First-principles data

Task: estimate the r2SCAN molecular dynamics result for the recoil ejection of HfCl from the surface of monoclinic HfO<sub>2</sub>(-111), bare before 0.8 nm⁻² of HCl was added (Hf at z<sub>top</sub> − 1.82 Å (z<sub>top</sub> = highest atom), HfCl kicked as one unit along the outward normal with its shared ligands, bonded to the surface via 6 Hf-O and 2 Cl-Hf, A = 1.31 nm², T = 0 K, 22.91 eV recoil, single trajectory, fragment = kicked atoms + ligands that went with them − any that came off).
Answer: kinetic energy of the departing fragment along the surface normal at t = 11.8 fs 20.67 eV, kinetic energy of the departing fragment along the surface normal at t = 23.8 fs 17.33 eV, kinetic energy of the departing fragment along the surface normal at t = 37.3 fs 14.03 eV, kinetic energy of the departing fragment along the surface normal at t = 52.3 fs 11.15 eV, kinetic energy of the departing fragment along the surface normal at t = 68.8 fs 8.46 eV and kinetic energy of the departing fragment along the surface normal at t = 88.3 fs 5.77 eV